Simulation summary

Q: What does r²SCAN+rVV10 give for the 8-formula-unit anatase TiO<sub>2</sub> supercell with 1 Hf substituted for Ti ((101) film at +2% biaxial strain, space group P1) (remark: not checked against measurements)?
A: The strain energy with respect to the stress-free structure is 25.0 meV per formula unit and the avg. in-plane stress (tensile +, compressive −) is 5.5 GPa.

Task: estimate the RPBE//rev-vdW-DF2 result for Ni(CH3C(O)CHC(CH2)O)(acac) adsorbed on Ni/Si-terminated NiSi(111) (acac: acetylacetonate) (remark: the same calculation in rev-vdW-DF2 missed its lab check; close to its periodic image, so may depend on the cell's size).
Answer: ΔE<sub>form</sub> (ref. Ni(s), CH<sub>4</sub>(g), H<sub>2</sub>O(g), H<sub>2</sub>(g)) 11.72 eV

Q: What does rev-vdW-DF2//r²SCAN+rVV10 give for the reaction N-H* + Hf(MeCp)2Me2 → N-Hf(MeCp)Me2* + MeCpH (Hf(MeCp)2Me2 = dimethylbis(methylcyclopentadienyl)hafnium) on NH<sub>2</sub>/NH-terminated amorphous Si<sub>3</sub>N<sub>4</sub> (4.3 NH<sub>2</sub>/nm², 4.3 NH/nm²) (2.33 nm² cell) (remark: not checked against measurements; its edge-sharing tetrahedra may be unusually reactive; one patch of a glass that a learned potential made; the slab has a lower form)?
A: The reaction energy from the separated reactants to the adsorbed products is -0.13 eV, the reaction energy between isolated reactants and isolated products is 0.35 eV and the ΔE<sub>des</sub> (gaseous product) is 0.48 eV.

Q: What does a collision-limit estimate on PBE0-D3(BJ) give for the gas-phase reaction SbCl2(NHtBu) → SbCl2 + NHtBu (remark: not checked against measurements)?
A: The log10 of the upper limit to the high-pressure-limit rate constant (s⁻¹) at 200 °C is -8.4, the log10 of the upper limit to the high-pressure-limit rate constant (s⁻¹) at 300 °C is -3.5 and the log10 of the upper limit to the high-pressure-limit rate constant (s⁻¹) at 400 °C is 0.0.

Task: estimate the PBE0-D3(BJ)//ωB97X-D3(BJ) result for the gas-phase dissociative electron attachment e⁻ + Mo(NtBu)2(OH)2 → Mo(NtBu)2(OH) + OH⁻ (remark: not checked against measurements).
Answer: 0 K thermochemical limit for the reaction 2.72 eV

Q: What does dielectric-dependent r²SCAN hybrid on r²SCAN geometries give for interstitial chromium atom at a 90° Shockley partial dislocation in Si (Fd-3m) (Burgers vector 1/6⟨112⟩, line along ⟨110⟩, glide plane (111), core structure: glide set, with the single-period reconstruction, one defect per 15.4 Å of line) (remark: the same calculation in r2SCAN missed its lab check; the clean core has a lower form, which was corrected for)?
A: The dislocation binding energy of the defect with charge +1, positive if attractive is 0.42 eV.

Task: estimate the HSE06 result for interstitial Cr inside the layer in free-standing monolayer 2H-MoS2 (remark: the same atoms are lower as another defect; such values missed their lab check).
Answer: trap level E<sub>t</sub> − E<sub>v</sub> (+1/0) 0.48 eV, trap depth E<sub>c</sub> − E<sub>t</sub> (+1/0) 1.75 eV, (+1/0) charge transition level relative to the vacuum level -5.90 eV, trap level E<sub>t</sub> − E<sub>v</sub> (0/-1) 1.86 eV, trap depth E<sub>c</sub> − E<sub>t</sub> (0/-1) 0.37 eV and (0/-1) charge transition level relative to the vacuum level -4.52 eV

Q: What does r²SCAN ΔSCF on r²SCAN+rVV10 geometries give for a C atom (bonded to H and 2 C; one of 3 alike) of intact adsorbed pyridine on adsorbate-free Cu (111) facet (coverage 1.14 per nm²) (remark: not checked against measurements)?
A: The initial-state part of the C 1s shift (relative to C bonded to H and 2 C in gaseous pyridine, 1.39 and 1.39 Å from its heavy neighbours, after adding the adsorbate-free surface's work function) is 1.65 eV.

Q: What does r²SCAN+rVV10 + SOC give for Sn-for-Mo substitution in a freestanding 2H-phase MoSe<sub>2</sub> monolayer (remark: such values missed their lab check)?
A: The trap level E<sub>t</sub> − E<sub>v</sub> (-1/-2) is 1.58 eV, the trap depth E<sub>c</sub> − E<sub>t</sub> (-1/-2) is -0.12 eV and the (-1/-2) charge transition level relative to the vacuum level is -3.90 eV.

Task: estimate the r²SCAN on r²SCAN+rVV10 geometries result for an O atom (bonded to C and Hf; one of 3 alike) of intact adsorbed Hf(OMe)4 on amorphous SiO<sub>2</sub> surface at a coverage of 4.1 OH per nm² (coverage 0.69 per nm²) (remark: one small patch, and a learned potential made the glass; the surface is metastable, as it has a lower form).
Answer: ground-state Bader charge of O -1.22 e, Bader atomic charge q(O) in the core-hole final state, hole charge counted -0.70 e, adsorbate's uptake of Bader electrons in response to core ionisation (overstates the charge transfer) 0.09 and difference between the highest and lowest initial-state O 1s shifts of like atoms 0.39 eV

Q: What does transition-state theory on rev-vdW-DF2//r²SCAN+rVV10 give for the reaction O-H* + HfCp2Cl2 → O-Hf(C5H5)2Cl* + HCl (HfCp2Cl2 = dichlorobis(cyclopentadienyl)hafnium) at a full inhibitor layer of (dimethylamino)trimethylsilane (bound by SiMe3(NMe2) + H* → SiC3H9* + C2H7N; 2.5 per nm²) on amorphous HfO2 with 6.7 OH per nm² (1.19 nm² cell, gas at 10 Pa) (remark: not checked against measurements; one patch of a glass that a learned potential made; with estimated vibrations)?
A: The lg(r<sub>net</sub> / s⁻¹) per site, competing pathways excluded, T = 150 °C is -19.3, the lg(r<sub>net</sub> / s⁻¹) per site, competing pathways excluded, T = 250 °C is -15.4 and the lg(r<sub>net</sub> / s⁻¹) per site, competing pathways excluded, T = 350 °C is -12.7.

Q: What does PBEsol ΔSCF on r²SCAN+rVV10 geometries give for an N atom (bonded to 3 C, and to Ir of the surface) of intact adsorbed NMe3 on Ir(111)-(2×2) with 0.25 ML of O in fcc sites (coverage 0.98 per nm²) (remark: not checked against measurements)?
A: The core-level N 1s binding-energy shift (relative to N bonded to 3 C in gaseous NMe3, after adding the adsorbate-free surface's work function) is 0.76 eV.

Task: estimate the r²SCAN+rVV10 result for wurtzite AlN doped with 33.3% Y on the cation sites ((0001) film at +2% biaxial strain, one quasi-random Al32Y16N48 cell).
Answer: effective coordination number of aluminum 3.9, mean bond length around Al 1.936 Å, effective coordination number of yttrium 4.2, mean bond length around Y 2.250 Å, effective coordination number of nitrogen 3.4 and mean bond length around N 1.985 Å

Q: What does RPBE//rev-vdW-DF2 give for the reaction Ru(chd)(CO)3* → Ru(CO)3* + chd* on Ru(0001) precovered with 5.0 O per nm² (1.59 nm² cell, chd: 1,3-cyclohexadiene) (remark: the path may rise further; any barrier to entering the layer is left out; only an estimate, as no saddle converged)?
A: The transition-state energy referenced to the vapor-phase reactant is 2.03 eV.

Task: estimate the r2SCAN result for BN (F-43m) (in shear on (111) along [-1-12], other stresses relaxed).
Answer: E<sub>strain</sub> at shear strain γ = 1.4% 1.3 meV/atom, E<sub>strain</sub> at shear strain γ = 3.5% 8.3 meV/atom, E<sub>strain</sub> at shear strain γ = 7% 33.9 meV/atom, E<sub>strain</sub> at shear strain γ = 10.5% 77.8 meV/atom, E<sub>strain</sub> at shear strain γ = 14% 140.2 meV/atom and E<sub>strain</sub> at shear strain γ = 17.5% 221.4 meV/atom

Task: estimate the a collision-limit estimate on PBE0-D3(BJ) with Lindemann falloff result for the gas-phase reaction Zr(N(CH3)2)4 → Zr(N(CH3)2)3 + N(CH3)2 (remark: not checked against measurements).
Answer: log10 of the upper-bound first-order rate constant (s⁻¹) at 300 °C under 100 Pa of N<sub>2</sub> -13.1